Calculated properties

Crystal  System  Method  Remark  Transition level above valence band of GaN (+1/0) [eV]  Transition level above valence band of GaN (0/-1) [eV]
N DB with two Si back bonds near the Si3N4/GaN interfaces on the polar faces  2.5 Å deep in a-Si3N4 on N-face GaN (000-1), interface 2  r2SCAN  one site in one model; the same calculation in HSE06 missed its lab check  1.13  1.52